Simulation summary

With MACE-MPA-0 (machine-learned potential), we obtain for Mg3Zn4O7 [Cm] (Cm order with 52% unlike pairs) an E_rel (reference: Cm ordering, 48% unlike pairs) of -0.599 meV/atom.